Computed values

crystal & space group & system & method & remark & workfunction [eV] & experiment \\
\hline
Nb3Br8 & - & W substituting for Nb in a sheet, 1 in 9 & DFT-HSE06 & - & 4.49 & - \\
Zr4CSb2As & - & (11-20) film, about 7 Å thick, with Sn for the outermost Sb & DFT-HSE06 & - & 3.81 & - \\
orthorhombic intermetallic Co₃Ni(001) & #59 & 12.8 Å thin film & DFT-HSE06 & doubtful: the run may have ended in a false, metastable or unconverged electronic or spin state & 4.79 & - \\
tetragonal intermetallic Ir₄CuAl₅(110) & #123 & 8.4 Å thin film & r2SCAN+SOC & - & 5.03 & - \\
hexagonal intermetallic Mg₃Pd₂Ag₃(101̄0) & #189 & 6.3 Å thin film & DFT-HSE06 & doubtful & 4.00 & - \\
C40 titanium disilicide(112̄0) & #180 & 6.2 Å thin film & DFT-PBEsol & - & 4.14 & TiSi2 (Fddd): work function 3.95 eV \\
Mg2Si & P4/nmm & (100) surface, 6.2 Å film & DFT-r2SCAN & - & 3.98 & - \\
orthorhombic intermetallic Ti₂Rh(001) & #63 & 10.9 Å thin film & DFT-r2SCAN & - & 4.38 & - \\
orthorhombic intermetallic NiTi(010) & #62 & 6.1 Å thin film & mBEEF & - & 4.34 & - \\
La4Sc & I4/mmm & (110) surface, 5.1 Å film & DFT-HSE06 & - & 2.61 & - \\
orthorhombic SrAg₂AlSe₄ (strontium silver aluminum selenide) & #23 & (001) face, 3.9 Å thin film & DFT-r2SCAN & - & 5.61 & - \\
V3Se4 & C2/m & (010) surface, 8.3 Å film & DFT (LDA) & not the ground state; doubtful & 4.83 & - \\
trigonal intermetallic Co₂Ni₇(112̄0) & #162 & 8.5 Å thin film & HSE12 & doubtful: the run may have ended in a false, metastable or unconverged electronic or spin state & 4.04 & - \\
orthorhombic SrMgGe₃ (strontium magnesium germanide) & #63 & (001) face, 8.1 Å thin film & optB88-vdW & - & 3.80 & - \\
tetragonal intermetallic HfTi₂Al₂(100) & #127 & 11.1 Å thin film & DFT-HSE06 & - & 3.94 & - \\
tetragonal intermetallic Fe₄Pt₄Ni(100) & #139 & 4.0 Å thin film & HISS & - & 4.15 & - \\